First-principles data

* a (001) superlattice of perovskite SrTiO3 and SrSnO3, 1 and 1 cation planes in turn, stress-free, space group P1, pseudocubic axes a ≤ b: PBEsol on r²SCAN+rVV10 geometries (remark: this method missed its lab check; its symmetry isn't settled) optical relative permittivity parallel to a 5.09, ε_∞ (E ∥ b) 5.10, c-axis electronic dielectric constant 5.04
* rutile cell of 8 TiO2 formula units with 1 Ti replaced with Al and 1 H inserted interstitially, lowest-energy configuration sampled, (001) thin film at +2% biaxial epitaxial strain, space group P1, axes referred to ideal rutile with a ≤ b: DFT-PBEsol (remark: the same calculation in PBEsol on the r2SCAN+rVV10 structure missed its lab check) optical relative permittivity parallel to a 6.06, ε_∞ (E ∥ b) 6.16, c-axis electronic dielectric constant 7.37
* TiO2 in the rutile structure with Ti partially replaced by In and W (2 and 1, respectively, in 8 formula units), lowest-energy config. found, stress = 0, s.g. Imm2, ideal-rutile axes a ≤ b: DFT (LDA) (remark: the same calculation in PBEsol on the r2SCAN+rVV10 structure missed its lab check) optical relative permittivity parallel to a 5.95, ε_∞ (E ∥ b) 5.95, c-axis electronic dielectric constant 6.71
* CaTiO3 crystallized in a perovskite lattice, equilibrium Pnma lattice, pseudocubic axes a, b, c from shortest to longest: PBEsol on r²SCAN+rVV10 geometries (remark: this method missed its lab check) optical relative permittivity parallel to a 6.29, ε_∞ (E ∥ b) 6.32, c-axis electronic dielectric constant 6.32
* rutile cell of 8 TiO2 formula units with 1 Ti replaced with Y and 1 H inserted interstitially, most stable of the configurations tested, unstressed P1 structure, axes as in ideal rutile with a ≤ b: DFT-PBEsol (remark: the same calculation in PBEsol on the r2SCAN+rVV10 structure missed its lab check) optical relative permittivity parallel to a 6.12, ε_∞ (E ∥ b) 6.17, c-axis electronic dielectric constant 6.98
* rutile-structured TiO2 with Ti-site Sn substitution (7 in 8 f.u.), one quasi-random cell, stress-free, space group Immm, the ideal rutile cell's axes a ≤ b: DFT (LDA) (remark: the same calculation in PBEsol on the r2SCAN+rVV10 structure missed its lab check) optical relative permittivity parallel to a 4.62, ε_∞ (E ∥ b) 4.62, c-axis electronic dielectric constant 5.13
* perovskite LaYO3, stress-free, space group Pnma, pseudocubic axes a ≤ b ≤ c: r²SCAN+rVV10 (remark: not checked against measurements; from finite fields, so perhaps 2-3% low) optical relative permittivity parallel to a 4.33, ε_∞ (E ∥ b) 4.33, c-axis electronic dielectric constant 4.11
* rutile TiO2 with 4 interstitial H and 1 Ti vacancy in 8 formula units, most stable of the configurations tested, unstressed P1 structure, axes as in ideal rutile with a ≤ b: DFT (LDA) (remark: the same calculation in PBEsol on the r2SCAN+rVV10 structure missed its lab check) optical relative permittivity parallel to a 6.34, ε_∞ (E ∥ b) 6.34, c-axis electronic dielectric constant 7.15